Calculated properties

PBEsol predicts that the band of the antisymmetric Si-H stretch of SiH2 bonded to C and Si (one mode per cell) at the reacting site after the step Si2H6(g) → Si2H5* + H* (at the two atoms of one dimer (bare Si and bare C)) on clean, 2×1-reconstructed (001) face of silicon (2.4 nm² surface cell) (remark: the product may have lower forms) has a mean length of the stretching bonds of 1.503 Å.

rev-vdW-DF2 predicts that the band of the Si-O stretch of OH bonded to Si (mixed with the bend of OH bonded to Si; motion of the slab's own bonds; 4 modes per cell) at the reacting site before the step O-H* + Si(nPr)(OMe)3 → O-Si(nPr)(OMe)2* + MeOH on SiO$_2$(101) (α-cristobalite, 4.9 single silanols/nm²) (1.6 nm² surface cell) has a mean length of the stretching bonds of 1.645 Å.

rev-vdW-DF2 predicts that the band of the Si-N stretch of NH2 bonded to Si (mixed with the motion of the slab's own bonds; one mode per cell) at the reacting site after the step N-H* + Hf(NMe2)4 → N-Hf(NMe2)3* + HNMe2 on β-Si$_3$N$_4$(0001) with 6.0 NH$_2$/nm² and 6.0 NH/nm² (1.5 nm² surface cell) (remark: the product may have lower forms) has a mean length of the stretching bonds of 1.723 Å.